DFT results

r2SCAN predicts that Al₂CaSb₂O₇ [R32, no. 155] has a quadrupole coupling size (Al) of 0.876 MHz, a highest NQR line (Al) of 0.263 MHz, a field gradient Vzz (Sb) of -34.4 ×10²¹ V/m², a field gradient's asymmetry (Sb) of 0.00, a quadrupole coupling size (Sb) of 452 MHz and a highest NQR line (Sb) of 136 MHz.